First-principles data

zirconium silicate (P21); DFT-PBE; calculated band gap 2.37 eV [experiment: ZrSiO4 (phase not stated): band gap = 6.5 eV]
ordered Ge0.5Si0.5O2 (P21), +1.6% uniaxial strain along [001]; PBE0@PBE; calculated band gap 6.88 eV
Mg2HfGeO6 (R3), on the lattice of Mg2TiGeO6; r²SCAN0; calculated band gap 7.71 eV
C2CuInO6 (R-3), at 3 GPa; DFT-PBE; calculated band gap 0.28 eV